Simulation summary

## CdSnZnO3 in Pmm2
MACE-MPA-0 (machine-learned potential) results
average volume per atom: 17.9 Å³/atom

## Mg5CdO6 in Cmmm
DFT (PBEsol) results
average volume per atom: 10.2 Å³/atom